Computed values

When tetragonal P42/nmc Hf₀.₅Zr₀.₅O₂ (epitaxially strained to the (101) plane of the polar phase at -1% biaxial strain, in its own lowest-energy orientation, single Hf₁₆Zr₁₆O₆₄ SQS) is calculated with r2SCAN+rVV10, the average Z*_Born(Hf) is 5.33 e, the average Z*_Born(Zr) is 5.41 e and the average Z*_Born(O) is -2.68 e.